1. Ga$_2$PSe (P3m1, #156): DD-RSH-CAM with spin-orbit coupling calculated difference between the lowest direct and fundamental band gaps (E$_{dir}$ − E$_g$) in DD-RSH-CAM 0.00 eV